Calculated properties

| formula | symmetry | theory | n(Zr 4d) per atom summed over filled states | zirconium 4d band centre (filled states only, Fermi level at zero) [eV] | n(Ti 3d) per atom summed over filled states | titanium 3d band centre (filled states only, Fermi level at zero) [eV] | n(Cu 3d) per atom summed over filled states | copper 3d band centre (filled states only, Fermi level at zero) [eV] |
|---|---|---|---|---|---|---|---|---|
| tetragonal ZrTiCuAu | P4mm | r2SCAN meta-GGA | 3.2 | -1.71 | 2.9 | -1.47 | 9.7 | -3.21 |